First-principles data

formula & space group & case & functional & remark & result \\
\hline
PdCa₂O₄ & Cmmm & - & PBEsol & - & shear modulus (VRH average) 54.74 GPa; E_VRH 139.6 GPa; Voigt-Reuss-Hill Poisson ratio ν_VRH 0.275; longitudinal acoustic velocity (polycrystalline average) 6.475 km s⁻¹; transverse acoustic velocity vT in polycrystalline form 3.607 km s⁻¹ \\
ZnLiPdCa & R3m & - & SOGGA & - & ΔEf -0.35 eV/atom \\
Ba3SiSe2S2O & Cm & - & r2SCAN+D3(BJ)-ATM & doubtful & CBM effective mass 0.90 mₑ \\
AlNiCoNb & F4̄3m & +1% uniaxial strain along [111] & PBEsol & - & electronic DOS in a window of about ±0.2 eV centered on the Fermi energy 1.005 states/eV per atom; average Fermi velocity 2.109 10⁵ m/s; spin polarization ratio near the Fermi energy -21.48 %; largest local spin magnetic moment μ_spin 0.489 μ_B; E_strain 0.906 meV atom⁻¹; uniaxial stress σ (positive in tension) 1.945 GPa \\